First-principles data

Q: What does r2SCAN+rVV10 give for Ta₂IrS₆ (No. 12)?
A: The states at Fermi level with spin-orbit coupling is 0.25 per eV per atom and the cohesive energy with spin-orbit coupling is 5.47 eV/atom.

Task: estimate the DFT-r2SCAN result for Ca4GaSnN2 (Amm2).
Answer: states at Fermi level with spin-orbit coupling 0.20 per eV per atom

Task: estimate the DFT-r2SCAN result for LiAlSbS₄ (No. 74).
Answer: states at Fermi level with spin-orbit coupling 0.24 per eV per atom

Task: estimate the DFT-r2SCAN result for MgPd₅Te (No. 123).
Answer: states at Fermi level with spin-orbit coupling 0.31 per eV per atom

Q: What does DFT-r2SCAN give for Rh2InTe (P21/c)?
A: The states at Fermi level with spin-orbit coupling is 0.30 per eV per atom.

Q: What does DFT-r2SCAN give for HfTiMoCo (P4mm)?
A: The states at Fermi level with spin-orbit coupling is 0.80 per eV per atom.

Task: estimate the DFT-r2SCAN result for Pt₂Ge₃ (No. 62).
Answer: states at Fermi level with spin-orbit coupling 0.22 per eV per atom

Task: estimate the DFT-r2SCAN result for Ca₂Pd₄GaSn₃ (No. 115).
Answer: states at Fermi level with spin-orbit coupling 0.51 per eV per atom

Q: What does DFT-r2SCAN give for Ba₃Pt₄As₄ (No. 71)?
A: The states at Fermi level with spin-orbit coupling is 0.38 per eV per atom.

Task: estimate the DFT-r2SCAN result for Ca₂Pt₅InAl₂ (No. 127).
Answer: states at Fermi level with spin-orbit coupling 0.35 per eV per atom

Q: What does r2SCAN+rVV10 give for HgBi₂ (No. 164)?
A: The states at Fermi level with spin-orbit coupling is 0.44 per eV per atom.

Q: What does DFT-r2SCAN give for LaCuSb (No. 187)?
A: The states at Fermi level with spin-orbit coupling is 0.73 per eV per atom.